DFT (PBEsol) run on ScAlO3 (R3m) finished: static permittivity = 14.9